{"compound": "Bi₂SnTe₄", "space_group": "R-3m", "method": "r2SCAN+rVV10", "density [g/cm³]": 7.33, "energy above competing phases [meV/atom]": -4, "cohesive energy [eV/atom]": 2.93, "expt.": "density 7.49 g/cm³ (trigonal, calculated from lattice parameters)"}
{"compound": "antiperovskite La3AlN", "space_group": "Pm-3m", "method": "DFT-PBEsol", "surface energy of the lowest termination of the easiest face [J/m²]": 0.81, "work function of the lowest termination of the easiest face [eV]": 2.74}